Calculated properties

crystal; space group; functional; computed bandgap energy [eV]
NpPdRbSe3; P2_1/m, monoclinic; HSE06; 0.00
SSe2Sn3; P-3m1, trigonal; HSE06; 0.00
OSc3Zn; P6_3/m, hexagonal; r2SCAN; 0.00
Cs3Sc2CrTe6; C2/m; HSE06; 1.14
C20H22CdN8O6; P-1, triclinic; HSE06; 2.84
CsHO5Si2; Pnma, orthorhombic; HSE06; 6.60
As6Eu5Sn2; Pbam, orthorhombic; HSE06; 0.00
BaSe2Te; Pm, monoclinic; HSE06; 0.00